| crystal | case | method | remark | lower limit of log10 of the uptake rate on oxidised W over that on SiO₂ at 250 °C | log10(r_ox-W/r_SiO₂) upper bound (250 °C) |
|---|---|---|---|---|---|
| a-WO₃ (4.1 OH/nm², model of W native oxide) vs. a-SiO₂ (4.1 OH/nm²) | initial uptake of MoCl5 after the inhibitor (dimethylamino)trimethylsilane (100 Pa; a layer with a one-molecule gap in each cell wherever it stays), 10 Pa precursor partial pressure | transition-state theory on rev-vdW-DF2//r2SCAN+rVV10 (no better than guessing on published processes) | this method missed its lab check on sticking probabilities; first steps on ideal surfaces, not a film's selectivity; one patch of a glass that a learned potential made; the limits are for a further step that takes 1 s or no time; the slab has a lower form; this approach missed its lab check on selectivity; uptake on oxidised W is rough | -2.5 | 6.8 |